DFT results

Compound; Symmetry; Functional; Remark; Mixing enthalpy with respect to P4/mmm W2Mn4GeSi and P4/mmm W2Cr4GeSi [meV per atom]
W4Mn5Cr3Ge2Si2; Fmm2; DFT-HSE06; doubtful: it includes the strain energy of another functional's geometry; 113.6